- Cd5S3SeTe (Imm2): r2SCAN formation energy per atom -0.74 eV/atom
- Cd4HgSeTe4 (R3m): PET-OMat-S (machine-learned potential) formation energy per atom -0.42 eV/atom
- In5P2As2Sb (I-4m2): r2SCAN formation energy per atom -0.33 eV/atom
- Heusler VNi2Sn (Fm-3m): LDA formation energy per atom -0.16 eV/atom
- LiHfIrGe (F-43m): PET-MAD-S 1.6+D3(BJ) (machine-learned potential) formation energy per atom -0.72 eV/atom
- Hg3NI3 (Pm): LAK (remark: doubtful: it includes the strain energy of another functional's geometry) formation energy per atom 0.13 eV/atom
- KNaCu2Se2 (P-3m1): r2SCAN+D4 (remark: doubtful: it includes the strain energy of another functional's geometry) formation energy per atom -0.75 eV/atom
- TaSi2C3 (P3m1): TM formation energy per atom -0.04 eV/atom